crystal	system	functional	deformation energy of the sheet [eV]
one In atom on free-standing pristine monolayer 1H-MoS2, at 6% biaxial tension	at the transition state for passing through	r2SCAN+rVV10	4.26
one Ne atom on free-standing graphene with a trivacancy	at the transition state for permeation	r2SCAN+rVV10	0.76